{"formula": "tetragonal CoTe", "sg": "P4/nmm, No. 129", "xc": "r2SCAN+rVV10", "Fermi-level DOS including spin-orbit effects [per eV per atom]": 0.69}
{"formula": "tetragonal CaVNiP₂", "sg": "I4̄m2, No. 119", "xc": "DFT-r2SCAN", "Im ε_inter at ħω = 3 eV": 8.8, "Im ε_inter at ħω = 5 eV": 9.8}
{"formula": "orthorhombic BaYbCdSb₂", "sg": "Cmc2₁, No. 36", "xc": "r2SCAN+rVV10", "solar-weighted absorptance of an optically thick sample [%]": 64, "visible light transmission (VLT) through a 10 nm film [%]": 34, "spectral width of the indefinite-permittivity range [eV]": 0.00, "average interband contribution to Im(ε) in the 800–2500 nm range": 4.6}
{"formula": "La4FeO8", "sg": "Cmmm", "xc": "r2SCAN+U", "computed smallest direct band-gap energy E_g,dir [eV]": 2.42}
{"formula": "triclinic V₄Si₄O₁₃", "sg": "P1̄, No. 2", "xc": "r2SCAN+U", "elastic stiffness constant C44 [GPa]": 42.8, "elastic stiffness constant C55 [GPa]": 44.1, "elastic stiffness constant C66 [GPa]": 56.6, "elastic stiffness constant C14 [GPa]": 5.5, "elastic stiffness constant C15 [GPa]": -5.0, "elastic stiffness constant C16 [GPa]": 6.0}
{"formula": "orthorhombic Mg₃Au₂Al", "sg": "Ibam, No. 72", "xc": "DFT-r2SCAN", "reflectance at 450 nm [%]": 69, "reflectance at 550 nm [%]": 71, "reflectance at 633 nm [%]": 80, "reflectance at 650 nm [%]": 81}
{"formula": "Y4GaAl12", "sg": "Im-3m", "xc": "DFT-r2SCAN", "yttrium 4d density of states at the Fermi energy per eV per yttrium atom": 0.50, "gallium 4s density of states at the Fermi energy per eV per gallium atom": 0.11, "gallium 4p density of states at the Fermi energy per eV per gallium atom": 0.053, "aluminum 3p density of states at the Fermi energy per eV per aluminum atom": 0.24}
{"formula": "hexagonal V₂CuAl₃", "sg": "P6₃/mmc, No. 194", "xc": "DFT-r2SCAN", "first-neighbor distance r(Cu–Al) [angstrom]": 2.44, "shortest V–V distance [angstrom]": 2.77}